HSE06 run on rhombohedral NaCdI3 [R-3], +2% biaxial strain in the (0001) plane finished: computed direct band gap = 3.242 eV, direction-averaged hole mass m_h (harmonic mean) = 1.551 m_0
DD-r2SCANH run on monoclinic C4H12CuN2O4 [P21/c], at 0.5 GPa finished: largest local magnetic moment (spin contribution) = 0.768 μ_B